1. Ca5P3(11-20) surface [P63/mcm, #193]: r2SCAN+rVV10 work function 2.95 eV